Calculated properties

## Fe2 Nb1 Rh3 [C2/m, No. 12]
r²SCAN results
remark: the magnetic order is undecided
total magnetic moment per atom: 1.10 μB/atom

## Fe6 Ni2 O15 Te2 [R32, No. 155]
r²SCAN+U+rVV10 results
total magnetic moment per atom: 0.00 μB/atom

## Al2 B2 Ba1 O7 [R32, No. 155]
r²SCAN+rVV10 results
total magnetic moment per atom: 0.00 μB/atom

## Co5 Mg1 Ni4 Y2 [R3m, No. 160]
r²SCAN results
remark: the magnetic order is undecided
total magnetic moment per atom: 0.72 μB/atom

## Co1 Zn1 Zr3 [Cmcm, No. 63]
r²SCAN results
total magnetic moment per atom: 0.24 μB/atom

## Ge₃N₄ (trigermanium tetranitride) [Cmcm, No. 63]
r²SCAN results
total magnetic moment per atom: 0.00 μB/atom

## MgPtSn2 [I4/mmm]
r²SCAN results
total magnetic moment per atom: 0.00 μB/atom

## Sc2 Si1 Te5 [P3̄1m, No. 162]
r²SCAN+rVV10 results
total magnetic moment per atom: 0.00 μB/atom